Computed values

r²SCAN+rVV10 gives the etch step (*O)SiF3 + HF(g) + HF(g) → *OH + HF(g) + SiF4(g) (HF breaking the last Si-O back bond, with a second HF as the proton's relay; once the site has reacted with 1 HF) on a-SiO2, surface OH number density = 4.1 per nm² (one Si at the site coordinated before the step to F at 1.56, 1.57 and 1.57 Å and O at 1.59 Å, 1.45 nm² simulation cell) (remark: one patch of a glass that a learned potential made; one site of one small amorphous model; the surface is metastable, as it has a lower form) a d_O-H (new bond, product) of 0.97 Å.